[DFT (r2SCAN)] Ti₄GaAlN₂ [P-6m2]: degree of current spin polarization (negative when minority-spin dominated) = 0.0 %, lowest plasma frequency ω_p along any direction = 3.22 eV, largest principal value of the plasma frequency tensor = 3.95 eV, resistivity–mean free path product = 15.0 10⁻¹⁶ Ω m², resistivity times electron mean free path along the axis where the product is smallest = 14.7 10⁻¹⁶ Ω m², ρ_0λ along the worst transport axis = 15.7 10⁻¹⁶ Ω m²